Simulation summary

Q: What does r2SCAN give for Ta on Hf's site next to interstitial H in HfO2 (Pca21) (charge -2, C1 symmetry)?
A: The bond length r(H–Ta) in the defect centre is 1.778 Å and the total spin moment m_spin is 0 Bohr magnetons.